With ωB97M(2)//PBE0-D3(BJ), we obtain for the gas-phase reaction SiMe3(NHSiMe3) + HF → SiMe2F(NHSiMe3) + CH4 a ΔH_298K for the reaction of -161.3 kJ mol⁻¹.